Calculated properties

We ran BEEF-vdW on rescaled rev-vdW-DF2 geometries on Cu_Mo in MoSi2(112) (tetragonal, Si-terminated, site depth 5.0 Å) (remark: the same calculation in rev-vdW-DF2 missed its lab check on pure metals) and found that its substitutional formation energy E_form (Cu supplied by solid copper, Mo removed to solid molybdenum) is 2.96 eV.